{"formula": "cubic Ni3RhGe8", "sg": "Pm-3m, #221", "xc": "DFT (r2SCAN)", "volume [Å^3/atom]": 15.7}
{"formula": "AgC3O5N5", "sg": "P21/c", "xc": "DFT (r2SCAN)", "formation energy from the elements [eV atom⁻¹]": 0.17}
{"formula": "(130)-oriented orthorhombic La2Ir2Ga surface", "sg": "Cmce, #64", "xc": "DFT (r2SCAN)", "vacuum work function [eV]": 2.93}
{"formula": "tetragonal Sr5Sn3", "sg": "I4/mcm, #140", "xc": "DFT (r2SCAN)", "γ (most stable face and termination) [J/m²]": 0.58}
{"formula": "orthorhombic LaY2Ga4", "sg": "Immm, #71", "xc": "DFT (r2SCAN)", "mean formation energy of a set of vacancies [eV]": 2.13}
{"formula": "(010)-oriented orthorhombic U2Tc surface", "sg": "Cmmm, #65", "xc": "RPBE", "remark": "on (010), nearest to Tc", "DFT-RPBE N2 dissociation barrier starting from the gas-phase molecule [eV]": 0.14}
{"formula": "orthorhombic ScSeI", "sg": "Pmmn, #59", "xc": "rev-vdW-DF2", "volume [Å^3/atom]": 30.5}
{"formula": "triclinic VCu3Si8P12", "sg": "P1, #1", "xc": "DFT (r2SCAN)", "largest atomic magnetic moment [μB]": 2.13, "μ_0M [T]": 0.00, "FM stabilisation energy against the most favourable competing order [meV per magnetic atom]": -58}